DFT results

DFT (PBEsol) predicts that Cs3Bi3S3TeSe2 [Cm] has a computed band gap of 1.1 eV.

DD-r2SCANH predicts that TeAsCl [Cmc21, #36] has a computed band gap of 1.9 eV.

HISS gives Cu3Au-type Ag3Au a computed band gap of 0.0 eV.

DFT (PBEsol) predicts that the (110) IrMnCrSi surface [F-43m, #216] (4.1 Å slab) has a computed band gap of 0.0 eV.

r2SCAN+SOC predicts that the (010) Ag3AuLa3 surface [Imm2, #44] (9.4 Å slab) has a computed band gap of 0.0 eV.

vdW-DF-cx predicts that a (100) surface slab of ZnCu2Au (film thickness ~8 Å) has a computed band gap of 0.0 eV.

DFT (r2SCAN) gives the (010) surface of Hf2NiP [P21/m] (3.6 Å film) a computed band gap of 0.0 eV.

hybrid DFT (HSE06) predicts that the (100) TiMgO3 surface [P-1, #2] (5.0 Å slab) has a computed band gap of 5.2 eV. In experiments on bulk TiMgO3 (geikielite, R-3), the band gap is 3.7 eV.

WC gives ZrSi2 [P21/m, #11] a computed band gap of 0.0 eV. In experiments on ZrSi2 (Cmcm), the band gap is 0 eV (metallic, no gap).

hybrid DFT (HSE06) gives Au5Ni [C2/m, #12] a computed band gap of 0.0 eV.

DFT (PBEsol) gives a (110) film of MgY2Ag (about 10 Å thick, with Cu for the outermost Ag) a computed band gap of 0.0 eV.

hybrid DFT (HSE06) predicts that Mg3Hg2STe4 [Cm, #8] has a computed band gap of 0.4 eV.

DFT-LDA gives Ta2CN [P-6m2, #187] a computed band gap of 0.0 eV.

hybrid DFT (HSE06) gives the (001) Cu5Pt6Sb surface [Immm, #71] (17.8 Å slab) a computed band gap of 0.0 eV.

DFT (r2SCAN) gives the (100) Hg2CdSTe2 surface [Cmc21, #36] (13.3 Å slab) a computed band gap of 1.1 eV.

HSE12s gives AuCuNi6Hf8 [Cm, #8] a computed band gap of 0.0 eV.